At the r²SCAN+rVV10 level, the reaction [C6H6N]* + HfCp2Me2 → Me* + [C6H6N]Hf(C5H5)2Me* (HfCp2Me2 = bis(cyclopentadienyl)dimethylhafnium) at a full inhibitor layer of aniline (bound by aniline → C6H6N* + ½ H2; 1.9 per nm²) on bare Ru(0001) (1.57 nm² cell) (remark: not checked against measurements; from a constrained structure, not a true saddle) shows an energy of the transition state with respect to the separated reactants of -0.65 eV and a reaction barrier from the adsorbed state of 0.28 eV.
According to transition-state theory on rev-vdW-DF2//r²SCAN+rVV10, the reaction HfCp(NMe2)3 → C11H22HfN3* + H* (by C-H scission; HfCp(NMe2)3 = (cyclopentadienyl)tris(dimethylamido)hafnium) at a full inhibitor layer of butyltrihydroxysilane (bound by Si(nBu)(OH)3 → SiC4H11O3* + ½ H2; 5.4 per nm²), less one molecule per cell, on bare W(110) surface (1.48 nm² surface unit cell, gas-phase pressure of 10 Pa) (remark: not checked against measurements; from a constrained structure, not a true saddle; the final products' energy is unknown; the reference layer relaxed to a lower form; with estimated vibrations) has a log10 of net reaction events per site per second at 150 °C, disregarding competing reactions of -73.8, a log10 of net reaction events per site per second at 250 °C, disregarding competing reactions of -61.0 and a log10 of net reaction events per site per second at 350 °C, disregarding competing reactions of -52.3.
At the r²SCAN+rVV10 level, the reaction Cl* + Hf(MeCp)2Me(OMe) → Me* + Hf(MeCp)2Cl(OMe) (Hf(MeCp)2Me(OMe) = methoxo(methyl)bis(methylcyclopentadienyl)hafnium) on HfO2(-111) (monoclinic, chlorinated, terminal Cl 2.3/nm², bridging Cl 6.9/nm²) (supercell area of 1.31 nm²) (remark: not checked against measurements; includes the strain of a crowded layer) shows a reaction energy with the products still adsorbed, referenced to the separated reactants of -0.55 eV, an E(separated products) − E(separated reactants) of 0.12 eV and an E_des of the gaseous product of 0.67 eV.
At the r²SCAN+rVV10 level, the reaction MoF5* + H2 → MoHF4* + HF on amorphous WO3 with 4.1 OH per nm² (a model of tungsten's native oxide), carrying the product of MoF6 → MoF5* + F* (supercell area of 1.46 nm²) (remark: not checked against measurements; a higher saddle may lie on the way; an unconfirmed saddle; one patch of a glass that a learned potential made; the precursor's own reaction is doubtful) shows a reaction barrier from the adsorbed state of 1.60 eV and an energy of the transition state with respect to the separated reactants of 1.49 eV.
At the transition-state theory on HSE06-D3(BJ)//r²SCAN+rVV10 level, the reaction Si-H* + RuO4 → Si-(RuO4·H)* on NH2/H-terminated Si(100)-(2×1) (one of each per dimer, all NH2 on the same side of the dimer row) (1.18 nm² surface unit cell, gas-phase pressure of 10 Pa) (remark: r2SCAN+rVV10 missed its lab check on sticking probabilities; a lower path may exist; a lower, reacted state exists; its electronic state is in doubt) shows a log10 of the rate constant of the reverse reaction in s⁻¹ at 250 °C of -25.8 and a lg of the reactive collision probability at the surface at 250 °C of 0.0.
According to optB88-vdW//r²SCAN+rVV10, H2 adsorbed on a full inhibitor layer of acetic acid (bound by AcOH + OH* → C2H3O2* + H2O; 3.8 per nm²) on disordered RuO2/Ru(0001) with 3.8 OH nm⁻², a stand-in for ruthenium's native oxide (supercell area of 1.57 nm²) (remark: r2SCAN+rVV10 missed its lab check on layers' densities and losses; its electronic state is in doubt; one patch of a glass that a learned potential made) has a non-dissociative adsorption energy (negative if bound) of -0.12 eV.
According to rev-vdW-DF2//r²SCAN+rVV10, TiBr4 adsorbed on a full inhibitor layer of aniline (bound by aniline → C6H6N* + ½ H2; 5.4 per nm²), less one molecule per cell, on bare Cu(111) (1.48 nm² cell) (remark: not checked against measurements) has a non-dissociative adsorption energy (negative if bound) of -0.40 eV.
At the rev-vdW-DF2//r²SCAN+rVV10 level, the reaction Mo(PhEt)2 → Mo(PhEt)* + PhEt (Mo(PhEt)2 = bis(ethylbenzene)molybdenum) on Cl-covered α-cristobalite SiO2(101) (Cl coverage 4.9 nm⁻²) (supercell area of 1.63 nm²) (remark: not checked against measurements) shows an E(separated products) − E(separated reactants) of 2.23 eV.
According to r²SCAN+rVV10, the reaction AlH3(NMe3) → AlH2(NMe3)* + H* (AlH3(NMe3) = trihydrido(trimethylamine)aluminium) on bare TiN(100) (1.16 nm² cell) (remark: this method missed its lab check on barriers; its electronic state is in doubt) has a reaction barrier from the adsorbed state of 1.46 eV and an energy of the transition state with respect to the separated reactants of -0.66 eV.
At the transition-state theory on optB88-vdW//r²SCAN+rVV10 level, bis(ethylcyclopentadienyl)ruthenium adsorbed on theta-TaN(0001), NH-terminated, with NH filling all sites of the next N layer (supercell area of 0.89 nm²) (remark: not checked against measurements; a structure isn't fully relaxed; crowded by its periodic images; its electronic state is in doubt) shows an activation energy for molecular desorption from the Arrhenius equation at 250 °C of 1.09 eV, a log10(k_des/s⁻¹) for molecular desorption at 150 °C of 4.5, a log10(k_des/s⁻¹) for molecular desorption at 250 °C of 7.0, a log10(k_des/s⁻¹) for molecular desorption at 350 °C of 8.7 and a log10(k_des/s⁻¹) for molecular desorption at 450 °C of 9.9.
According to r²SCAN+rVV10, Mo(CO)6 adsorbed on a full inhibitor layer of octylphosphonic acid (bound by OctPO3H2 → OctPO3H2*; 4.5 per nm²), less one molecule per cell, on non-crystalline Al2O3 with 7.2 surface OH groups per square nanometer (supercell area of 1.11 nm²) (remark: not checked against measurements; one patch of a glass that a learned potential made; the reference layer relaxed to a lower form; the slab has a lower form) has a non-dissociative adsorption energy (negative if bound) of -0.61 eV.
At the transition-state theory on HSE06-D3(BJ)//r²SCAN+rVV10 level, dicarbonyl(methylcyclopentadienyl)(nitrosyl)molybdenum adsorbed on model native oxide of Mo: a-MoO3, 4.1 OH nm⁻² (supercell area of 1.46 nm²) (remark: not checked against measurements; one patch of a glass that a learned potential made) shows an activation energy for molecular desorption from the Arrhenius equation at 250 °C of 0.95 eV, a log10(k_des/s⁻¹) for molecular desorption at 150 °C of 7.1, a log10(k_des/s⁻¹) for molecular desorption at 250 °C of 9.3, a log10(k_des/s⁻¹) for molecular desorption at 350 °C of 10.8 and a log10(k_des/s⁻¹) for molecular desorption at 450 °C of 11.8.
According to transition-state theory on r²SCAN+rVV10, the reaction Ru(EtCp)(dmpd) → Ru(EtCp)* + dmpd* (Ru(EtCp)(dmpd) = (2,4-dimethylpentadienyl)(ethylcyclopentadienyl)ruthenium) on bare Pt(111) surface (1.07 nm² surface unit cell, gas-phase pressure of 10 Pa) (remark: this method missed its lab check on sticking probabilities; a higher saddle may lie on the way; crowded by its periodic images; its electronic state is in doubt; the adsorbed molecule has a nearly broken bond; the saddle may be that of another motion; with estimated vibrations) has a lg(A/s⁻¹) for the forward reaction of the adsorbed reactant, T = 250 °C of 13.7 and a lg(k/s⁻¹) for the reaction starting from the adsorbed state, 250 °C of -0.9.
According to r²SCAN+rVV10, the reaction Ru(tmm)(CO)3 → C7H5O3Ru* + H* (by C-H scission, on the surface's metal atoms; Ru(tmm)(CO)3 = tricarbonyl(trimethylenemethane)ruthenium) on (110)-oriented Mo with a (2×1) superstructure of O in threefold hollows (one O per two surface Mo atoms) (supercell area of 1.12 nm²) (remark: not checked against measurements) has a reaction energy with the products still adsorbed, referenced to the separated reactants of -1.06 eV.
According to ωB97M-V//r²SCAN+rVV10, tris(acetylacetonato)rhodium adsorbed on amorphous Si3N4 with 4.3 NH2 and 4.3 NH per 100 Å² of surface (supercell area of 2.33 nm²) (remark: not checked against measurements; one patch of a glass that a learned potential made; the slab has a lower form) has a non-dissociative adsorption energy (negative if bound) of -1.19 eV.